Simulation summary

## BaCaS4Si in #62
an estimate of Eu²⁺'s light (r2SCAN+U ΔSCF and a learned potential's force constants) results
estimated ΔE_Stokes(Eu²⁺): 0.36 eV
est. emission FWHM (Eu²⁺, 300 K): 233 meV